Calculated properties

Al1 Ge1 Na1 Se4 (I222, orthorhombic) / r²SCAN+rVV10 / shear modulus 12 GPa / E-modulus 31 GPa